Q: What does hybrid DFT (HSE06) give for the Zr-vacancy pair (ZrHf–VO) in baddeleyite-type HfO2 (on the O site with 4 Hf neighbours at a mean 2.20 Å, net spin 0 μB at charge 0 and 1 μB at charge -1) (remark: such energies were too low in their lab check)?
A: The vertical photoionization energy for electron emission from charge state -1 is 1.36 eV.